Computed values

According to r2SCAN+rVV10, a neutral germanium antisite on the calcium site (Ge_Ca) in calcium ruthenium nickel germanide (Ca2RuNiGe2) in P-4m2 (calculated in a cell of 24 atoms) has a mean density of states in a window of roughly ±0.4 eV centred on EF of 0.541 states/eV per atom.
At the r2SCAN+D3(BJ)-ATM level, a neutral vacancy on the aluminum sublattice (V_Al) in Ti5Al2C2N in R-3m (calculated in a cell of 40 atoms) shows a mean density of states in a window of roughly ±0.4 eV centred on EF of 0.443 states/eV per atom.